Lu2S (space group P4/nmm) was studied in PBEsol, where its second-order elastic constant C33 equals 95.84 GPa, its second-order elastic constant C44 equals 48.01 GPa, its free-carrier plasma energy averaged over all directions equals 2.979 eV, its ωp (basal plane) equals 2.988 eV, its unscreened plasma frequency along c equals 2.960 eV and its bulk resistivity × MFP, directional mean equals 23.53 10⁻¹⁶ Ω m².
Within bond-order (force field), sphalerite-type cadmium telluride (+1.12% [001]/[110] shear strain) is found to have an E_strain of 0.264 meV/atom and a shearing stress (τ) of 0.221 GPa.